First-principles data

Crystal  Symmetry  Case  Functional  Remark  Result  experiment
Cu4Ag2Ni  R3m  under 15 GPa pressure  r²SCAN  -  volume 12.1 Å³ per atom  -
PbPt6Ta  Amm2  -  r²SCAN  -  density of states within about 0.4 eV of the Fermi level 0.493 states/eV per atom; energy relative to the P4/mmm order 19.97 meV/atom  -
BaRhIrSn2  P4/nmm  -  MS-B86bl  -  formation energy -0.52 eV per atom  -
Ga2AlHf  P4/mmm  -  PBEsol  -  elastic Debye temperature 292.8 K  -
AgTl2Sb  Amm2  under 2 GPa pressure  HSE06  -  density of states within about 0.2 eV of the Fermi level 0.239 states/eV per atom; mean Fermi velocity 9.499 10⁵ m/s  -
Ag2RaSiSe4  I222  -  r²SCAN  -  formation energy -0.91 eV per atom  -
tetragonal tungstia  P4/ncc  +3.6% strain along [100], no Poisson relaxation  SevenNet-l3i5 (machine-learned potential)  -  energy relative to the unstrained cell 13.49 meV/atom; uniaxial stress, positive in tension 9.677 GPa  -
C12H12Br2Cl2CuN2  P-1  -  r²SCAN+D3(BJ)  -  formation energy -0.17 eV per atom  -
VPtGeSi  P4mm  -  PBEsol  -  lowest optical phonon at the zone centre (negative if imaginary) 127.0 cm⁻¹  -
Mg2CdS2Se  R3m  -  r²SCAN  -  elastic constant C13 38.55 GPa; elastic constant C33 95.07 GPa; elastic constant C44 15.98 GPa; Poisson's ratio (Hill average) 0.352; longitudinal speed of sound in a polycrystal 4.877 km/s; transverse speed of sound in a polycrystal 2.332 km/s  -
BiAlSe  Pnma  -  r²SCAN  -  hole mass (harmonic mean over directions) 0.276 m_e; median energy of the optical transitions 3.931 eV  -
Cr6SnPb  Pm-3  -  MACE-MPA-0 (machine-learned potential)  -  formation energy 0.49 eV per atom  -
SrSiO3  Pm-3m  -0.5% biaxial strain in the (001) plane  r²SCAN  -  energy relative to the unstrained cell 0.654 meV/atom; mean in-plane stress, positive in tension -1.865 GPa  -
Hg3Zn3Se4Te2  P3m1  -  PBEsol  -  volume 27.4 Å³ per atom  -
Nb3HfN2  P4mm  -  PET-OMat-S (machine-learned potential)  without LO-TO splitting  highest zone-center phonon frequency 607 cm⁻¹  -
Sn2SeTe  Pmn21  +0.8% uniaxial strain along [100]  TASK  -  mean electron effective mass 0.23 electron masses  -
GaB2As2Sb  Imm2  -0.5% biaxial strain in the (100) plane  r²SCAN  -  volume 17.8 Å³ per atom  -
C2H6Zn  P21/c  under 3 GPa pressure  r²SCAN+D4  doubtful  hole mass (harmonic mean over directions) 1.659 m_e  -
ZnGeSb  P-3m1  -  rev-vdW-DF2  doubtful: it includes the strain energy of another functional's geometry  formation energy 0.09 eV per atom  -
AuBa2N  Cmcm  (001) in-plane biaxial strain of +1%  MACE-MPA-0 (machine-learned potential)  -  volume 29.0 Å³ per atom  -
Co2PtW2Si4  P3m1  -  r²SCAN  -  volume 14.5 Å³ per atom  -
perchlorobenzene  P21/c  -  LMBJ  doubtful  hole mass (harmonic mean over directions) 2.748 m_e  -
In3Al2BSb6  P3m1  -  optPBE-vdW  -  formation energy 0.07 eV per atom  -
AlGaPAs  Pmm2  (100) in-plane biaxial strain of +0.75%  PBEsol  -  energy relative to the unstrained cell 1.084 meV/atom; mean in-plane stress, positive in tension 1.227 GPa  -
hcp indium metal  -  -  PBEsol  -  longitudinal speed of sound in a polycrystal 2.541 km/s; transverse speed of sound in a polycrystal 0.657 km/s; elastic Debye temperature 75.67 K  In (I4/mmm): longitudinal speed of sound 2.56 km/s (polycrystal, 293 K), transverse speed of sound 0.91 km/s, Debye temperature 109 K (0 K, calorimetric)
Sr2Au6Pb  Fm-3m  -  PBEsol  -  volume 24.0 Å³ per atom  -
AlScLu2O6  C2/m  -  optB88-vdW  -  calculated smallest direct gap 3.968 eV  -
C6H21GaN3P  Cc  -  rVV10  -  lowest optical phonon at the zone centre (negative if imaginary) 24.74 cm⁻¹  -
SnIn2P  P63/mmc  -  HSE06  -  bulk modulus 54 GPa  -
Sr2Ag2PSb  P-6m2  +3% biaxial strain in the (10-10) plane  PBEsol  -  calculated band gap 0.00 eV  -
MgScAlHfO6  R3  -  r²SCAN+rVV10  -  hole mass (harmonic mean over directions) 1.531 m_e  -
ZrLaNO2  I212121  -  r²SCAN  -  mean electron effective mass 0.67 electron masses  -